aqueous species Bi(C4H5O6)(H2O)7²⁺, square antiprismatic, singlet, ligand bound by 1 carboxyl O, protonated at alcohol O ×2 and carboxyl O; ligand, in any protonation state: L-tartrate by B3LYP-D4/C-PCM with 12 explicit outer waters → average Bi–O bond distance for coordinated carboxy groups 2.547 angstrom, average bismuth–water bond length 2.533 angstrom, number of H-bonds donated to outer-shell waters 11, number of solute–outer water hydrogen bonds with the solute as acceptor 6